With transition-state theory on rev-vdW-DF2//r2SCAN+rVV10, we obtain for the reaction [C8H18O3P]H* + MoCl5 → [C8H18O3P]MoCl4* + HCl at a full inhibitor layer of octylphosphonic acid (bound by OctPO3H2 → PC8H18O3* + ½ H2; 5.4 per nm²) on clean W(110) surface (1.48 nm² cell, gas at 10 Pa) (remark: not checked against measurements; each molecule is taken to wait as the bound ion; from a constrained structure, not a true saddle; the adsorbed precursor is ionized, so this holds only at about one per cell; with estimated vibrations) a lg(k/s⁻¹) for the reaction starting from the adsorbed state, 400 °C of -15.9.
With r2SCAN+rVV10, we obtain for the reaction O-H* + MoF6 → O-MoF5* + HF (with that O pulled off the surface) on hydroxylated monoclinic HfO2(-111), with 2.3 terminal OH and 2.3 bridging OH per nm² (1.31 nm² cell) a net Bader charge of the reacting H atom at the TS of 0.67 e, a net Bader charge of the reacting Mo atom at the TS of 3.06 e and a net Bader charge of the reacting F atom at the TS of -0.75 e.
With r2SCAN+rVV10, we obtain for the reaction O-H* + Cu(dmap)2 → O-Cu(dmap)* + Hdmap (Cu(dmap)2 = bis(1-dimethylamino-2-propoxo)copper) at a full inhibitor layer of (dimethylamino)trimethylsilane (bound by SiMe3(NMe2) + H* → SiC3H9* + C2H7N; 0.7 per nm²) on methylated a-SiO$_2$ slab modeling SiOCH, bearing 2.8 Si-CH$_3$ groups and 1.4 OH groups per nm² (1.45 nm² cell) (remark: not checked against measurements; one patch of a glass that a learned potential made; the slab may have a lower form) a transition-state energy relative to the separated reactants of -0.28 eV, an E$_{TS}$ − E$_{IS}$, with the adsorbed state as initial state (IS) of 0.60 eV, an increase in TS energy caused by the inhibitor, relative to the uninhibited surface, each at its best site of 0.71 eV, a ΔE, separated reactants → adsorbed products of -0.54 eV and a reaction energy between isolated reactants and isolated products of 0.72 eV.
Calculations on MoO2Cl2 adsorbed on a full inhibitor layer of 1,2-ethanedithiol (bound by ethanedithiol → C2H5S2* + ½ H2; 3.4 per nm²) on clean TiN(100) surface (1.78 nm² cell) with transition-state theory on r2SCAN+rVV10 (remark: not checked against measurements; the inhibitors move aside, over an unknown barrier; the reference layer relaxed to a lower form; with estimated vibrations) yield an Arrhenius activation energy of molecular desorption at 400 °C of 2.20 eV, a log10 of the prefactor of molecular desorption in s⁻¹ at 400 °C of 19.1, a log10 of the first-order rate constant for molecular desorption in s⁻¹ at 250 °C of -2.2, a log10 of the first-order rate constant for molecular desorption in s⁻¹ at 400 °C of 2.6 and a log10 of the first-order rate constant for molecular desorption in s⁻¹ at 550 °C of 5.6.
Calculations on the reaction O-H* + Hf(MeCp)2Me(OMe) → O-Hf(MeCp)2Me* + MeOH (Hf(MeCp)2Me(OMe) = methoxo(methyl)bis(methylcyclopentadienyl)hafnium) on OH- and H-passivated Si(100)-(2×1) with one of each on every dimer and the OH groups lined up on a single side of the row (1.18 nm² cell) with r2SCAN+rVV10 yield a bond distance of the new Hf-O bond in the final state of 2.00 Å.
Calculations on the reaction Ru(PhEt)(Et-chd) → Ru(Et-chd)* + PhEt* (Ru(PhEt)(Et-chd) = (1-ethyl-1,4-cyclohexadiene)(ethylbenzene)ruthenium) on clean Co(0001) surface (1.47 nm² cell, gas at 10 Pa) with transition-state theory on rev-vdW-DF2//r2SCAN+rVV10 (remark: this method missed its lab check on sticking probabilities; from a constrained structure, not a true saddle; with estimated vibrations) yield a log10 k$_r$ (reverse reaction, k$_r$ in s⁻¹) at 250 °C of 5.0 and a log10 of the reaction probability per impingement at T = 250 °C of 0.0.
With transition-state theory on r2SCAN+rVV10, we obtain for the reaction N-H* + Mo(PhEt)2 → N-Mo(PhEt)(PhEt·H)* (Mo(PhEt)2 = bis(ethylbenzene)molybdenum) on β-Si3N4(0001) with 6.0 OH and 6.0 NH per nm² (1.50 nm² cell, gas at 10 Pa) (remark: this method missed its lab check on sticking probabilities; a lower path may exist; a structure isn't fully relaxed; its electronic state is in doubt; the path runs on past a lower product; the product can fall back, so it assumes a further step that takes 1 s; the slab has a lower form; with estimated vibrations) a log10 of the site-normalized net reaction rate in s⁻¹ at 150 °C, with competing channels neglected of -60.5, a log10 of the site-normalized net reaction rate in s⁻¹ at 250 °C, with competing channels neglected of -51.8, a log10 of the site-normalized net reaction rate in s⁻¹ at 350 °C, with competing channels neglected of -45.9 and a log10 of the site-normalized net reaction rate in s⁻¹ at 450 °C, with competing channels neglected of -41.6.
Calculations on MoO2Cl2 adsorbed on a full inhibitor layer of butanal (bound by butanal → C4H7O* + ½ H2; 3.8 per nm²) on bare Ru(0001) (1.57 nm² cell) with transition-state theory on rev-vdW-DF2//r2SCAN+rVV10 (remark: not checked against measurements; with estimated vibrations) yield an Arrhenius activation energy of molecular desorption at 400 °C of 1.09 eV, a log10 of the first-order rate constant for molecular desorption in s⁻¹ at 250 °C of 6.9, a log10 of the first-order rate constant for molecular desorption in s⁻¹ at 400 °C of 9.3 and a log10 of the first-order rate constant for molecular desorption in s⁻¹ at 550 °C of 10.7.
With optB88-vdW//r2SCAN+rVV10, we obtain for the reaction C3H9OSi* + H* → C3H10OSi at a full inhibitor layer of (dimethylamino)trimethylsilane (bound by SiMe3(NMe2) + H* → SiC3H9* + C2H7N; 2.8 per nm²) on wurtzite-structure (B4) CoO(0001) with 5.7 bridging OH per nm², standing in for the native oxide of cobalt (1.40 nm² cell) (remark: r2SCAN+rVV10 missed its lab check on layers' densities and losses; the saddle may be that of another motion; this method nearly closes the oxide's gap) an energy barrier of 0.97 eV.
With r2SCAN+rVV10, we obtain for bis(ethylcyclopentadienyl)ruthenium adsorbed on a full inhibitor layer of butanethiol (bound by BuSH → C4H9S* + ½ H2; 7.0 per nm²) on clean Rh(111) surface (0.99 nm² cell) (remark: not checked against measurements; r2SCAN+rVV10's magnetism here may be an artefact) a molecular ΔE$_{ads}$ (negative for binding) of -0.61 eV.
Calculations on the reaction [C5H7O2]* + Ru(tmm)(CO)3 → [C5H7O2]Ru(tmm)(CO)2* + CO (Ru(tmm)(CO)3 = tricarbonyl(trimethylenemethane)ruthenium) at a full inhibitor layer of acetylacetone (enol) (bound by Hacac → C5H7O2* + ½ H2; 3.3 per nm²), less one molecule per cell, on clean Mo(110) surface (1.54 nm² cell, gas at 10 Pa) with transition-state theory on rev-vdW-DF2//r2SCAN+rVV10 (remark: not checked against measurements; from a constrained structure, not a true saddle; the constraint may raise the top; with estimated vibrations) yield a lg(k/s⁻¹) for the reaction starting from the adsorbed state, 250 °C of 0.4.